Computed values

crystal & space group & case & theory & remark & surface energy [J/m2] & experiment \\
\hline
D023 ZrAl3(100) slab & - & slab thickness = 6.0 Å & MS2 & doubtful: it includes the strain energy of another functional's geometry & 1.87 & - \\
Ru2CoSn & Fm-3m & (110) surface, 4.3 Å film & DFT-PBE & doubtful: it includes the strain energy of another functional's geometry & 1.38 & - \\
NaFeAs(100) slab & P4/nmm & slab thickness = 9.7 Å & DFT (LDA) & doubtful & 1.34 & - \\
ZrTiSi2 & P21/m & (010) surface, 3.7 Å film & MACE-MPA-0 (machine-learned potential) & - & 1.81 & - \\
AgCu2Sn(001) slab & Cmcm & slab thickness = 6.6 Å & MACE-MPA-0 (machine-learned potential) & - & 0.72 & - \\
fluorite-type CoSi2(110) slab & - & slab thickness = 9.4 Å & DFT-PBEsol & - & 2.00 & - \\
zinc-blende AlAs(110) slab & - & slab thickness = 10.1 Å & DFT-PBE & - & 0.71 & - \\
Si2CGe(110) slab & I-42d & slab thickness = 5.3 Å & DFT-PBEsol & - & 1.48 & - \\
Sc2InGaO6 & P-3m1 & (10-10) surface, 8.7 Å film & MACE-MPA-0+D3(BJ) (machine-learned potential) & - & 1.14 & - \\
Mg2ZnO3 & Immm & (010) surface, 6.4 Å film & DFT-PBE & - & 0.79 & - \\
Ta2AsP & Imm2 & (010) surface, 8.5 Å film & DFT-PBE & doubtful: it includes the strain energy of another functional's geometry & 2.55 & - \\
ordered Cd0.5Zn0.5Te(100) slab & Pmn2_1 & slab thickness = 6.8 Å & DFT-r2SCAN & - & 0.25 & - \\
beta-Si3N4(0001) slab & P6_3/m & slab thickness = 5.8 Å & LAK & doubtful: it includes the strain energy of another functional's geometry & 2.89 & Si3N4 (phase not stated): mean surface energy 1.8 J/m² (clean powder surface) \\
L12 PtNi3(111) slab & - & slab thickness = 6.3 Å & WC & doubtful: it includes the strain energy of another functional's geometry & 2.12 & - \\
Ga2GeSiO7 & Cm & (010) surface, 8.1 Å film & DFT-PBE & - & 1.32 & - \\
Co3Al4 & Cm & (010) surface, 4.1 Å film & DFT-PBEsol & - & 2.39 & - \\
InAlS3(11-20) slab & R3c & slab thickness = 12.6 Å & DFT-PBE & doubtful: it includes the strain energy of another functional's geometry & 0.48 & - \\
PdCu3As2(001) slab & P-4m2 & slab thickness = 17.7 Å & MACE-MPA-0 (machine-learned potential) & - & 0.47 & - \\
ZrRuP(001) slab & Pnma & slab thickness = 10.9 Å & DFT-PBE & doubtful: it includes the strain energy of another functional's geometry & 2.41 & - \\
Zr3CN2 & Immm & (001) surface, 9.9 Å film & SevenNet-0 (machine-learned potential) & - & 2.01 & - \\
TaPtAl2 & Pmc21 & (010) surface, 17.0 Å film & DFT-PBEsol & - & 2.49 & - \\
BeZnSe2(110) slab & I-42d & slab thickness = 5.8 Å & PBEsol+D3(BJ) & doubtful: it includes the strain energy of another functional's geometry & 0.90 & - \\
Al3Sn(100) slab & I4/mmm & slab thickness = 10.6 Å & PET-OMAD-S (machine-learned potential) & - & 0.70 & - \\
YCuOTe(11-20) slab & P3m1 & slab thickness = 4.0 Å & DFT-PBE & - & 0.18 & - \\